Calculated properties

ωB97M-V//ωB97X-D3(BJ) gives gaseous BCl2(NC4H8) (name: dichloro(pyrrolidino)borane) (remark: not checked against measurements; the ion is at best metastable) an E(neutral) − E(anion) at the anion's equilibrium geometry of 0.62 eV.

CCSD(T)//ωB97X-D3(BJ) predicts that gaseous CoCl(CO)3 (name: tricarbonylchlorocobalt) (remark: not checked against measurements; spin-contaminated) has an E(neutral) − E(anion) at the anion's equilibrium geometry of 2.56 eV.

B2GP-PLYP-D3(BJ)//ωB97X-D3(BJ) gives gaseous V(SMe)4 (name: tetrakis(methanethiolato)vanadium) (remark: not checked against measurements; spin-contaminated) an E(neutral) − E(anion) at the anion's equilibrium geometry of 2.01 eV.

ωB97M-V//ωB97X-D3(BJ) gives gaseous BMe3(SMe2) (name: (dimethyl sulfide)trimethylboron) (remark: not checked against measurements; spin-contaminated; the ion is at best metastable) a VDE of the anion (dissociated into weakly bound fragments) of 3.07 eV.

PBE0-D3(BJ)//ωB97X-D3(BJ) gives gaseous MoCl(NCMe) (name: (acetonitrile)chloromolybdenum) (remark: not checked against measurements) a vertical detachment energy (VDE) of the structurally rearranged anion of 1.95 eV.

B2GP-PLYP-D3(BJ)//ωB97X-D3(BJ) gives gaseous MnCp(C2Me2)(CO) (name: (2-butyne)(carbonyl)(cyclopentadienyl)manganese) (remark: not checked against measurements; a ground state's spin is unsure) an E(neutral) − E(anion) at the anion's equilibrium geometry of 1.14 eV.

ωB97M-V//ωB97X-D3(BJ) gives gaseous Hf(GeH3)(NMe2)3 (name: tris(dimethylamido)(germyl)hafnium) (remark: not checked against measurements; the ion is at best metastable) an E(neutral) − E(anion) at the anion's equilibrium geometry of 0.52 eV.

ωB97M-V//ωB97X-D3(BJ) predicts that gaseous MoCl3(NCMe)2 (name: bis(acetonitrile)trichloromolybdenum) (remark: not checked against measurements; a ground state's spin is unsure) has a VDE of the anion (dissociated into weakly bound fragments) of 3.08 eV.

B2GP-PLYP-D3(BJ)//ωB97X-D3(BJ) gives gaseous CoCp(CO)(N2) (name: carbonyl(cyclopentadienyl)(dinitrogen)cobalt) (remark: not checked against measurements; spin-contaminated) a VDE of the anion (dissociated into weakly bound fragments) of 1.09 eV.

CCSD(T)//ωB97X-D3(BJ) predicts that gaseous FeCl(CO)3 (name: tricarbonylchloroiron) (remark: not checked against measurements; spin-contaminated) has an E(neutral) − E(anion) at the anion's equilibrium geometry of 3.09 eV.

ωB97M-V//ωB97X-D3(BJ) gives gaseous MnEt(CO)4 (name: tetracarbonyl(ethyl)manganese) (remark: not checked against measurements) a vertical detachment energy (VDE) of the structurally rearranged anion of 2.23 eV.

r2SCAN-D4//ωB97X-D3(BJ) gives gaseous MnCp(CO)(OH2) (name: aqua(carbonyl)(cyclopentadienyl)manganese) (remark: not checked against measurements) a VDE of the anion (dissociated into weakly bound fragments) of 1.55 eV.